compound	symmetry	method	net moment [μB per atom]
Ta$_{3}$Mo$_{2}$C$_{4}$	R-3m, no. 166	r2SCAN	0.0